crystal; space group; method; remark; conduction-band effective mass [m0]
tetragonal Ba₃TiSe₅ (barium titanium selenide); No. 140; r2SCAN; -; 2.40
monoclinic AgMgAlTe₃ (silver magnesium aluminum telluride); No. 8; PBEsol; -; 0.14
tetragonal Cs₂MgI₄ (cesium magnesium iodide); No. 139; EV93; -; 0.50
Ba2PbSnO6; C2/m; mTASK; -; 0.27
monoclinic Rb₂K₂AuICl₂; No. 10; SOGGA; -; 0.61
monoclinic As₄Se₄I₃Br; No. 8; rVV10; -; 0.19
cubic NaBaSrO₆I; No. 216; HSE06; -; 0.47
monoclinic Zr₂TiS₃H₃I₃; No. 8; HSE06+D3(BJ); -; 0.90
Mg4Al3GaAs4O4; P1; HSE06; -; 0.22
Hg3Cd5S8; R3m; MS-B86bl; -; 0.08
cubic aluminum orthoniobate; No. 216; PBEsol; -; 2.30
half-Heusler HfRhAs; -; r2SCAN; doubtful: two programs disagree under PBEsol; 0.22